Simulation summary

* CdPbP2 (I-42d, no. 122): BEEF-vdW (remark: without LO-TO splitting) highest phonon wavenumber at q = 0 (without LO–TO splitting) 288 1/cm